First-principles data

We ran DFT-r2SCAN on NiGeTe (space group No. 14) and found that its D(EF) is 0.23 per eV per atom.
We ran DFT-r2SCAN on Cd2MgYb (space group No. 225) and found that its D(EF) is 0.76 per eV per atom.
When Zn3AuSr3 (space group No. 12) is calculated with DFT-r2SCAN, the D(EF) is 0.69 per eV per atom.
When Rb3Np2ZrS6 (space group C2/m) is calculated with r2SCAN+rVV10, the D(EF) is 0.30 per eV per atom.